Simulation summary

According to r2SCAN meta-GGA, Cr on Ga's site in wurtzite GaN [P63mc] (neutral, 3 unpaired electrons) has a Cr self-force constant along the softest principal axis of 16.5 eV/Å², an on-site IFC of Cr (intermediate axis) of 16.8 eV/Å² and an on-site force constant of Cr along the stiffest direction of 20.3 eV/Å².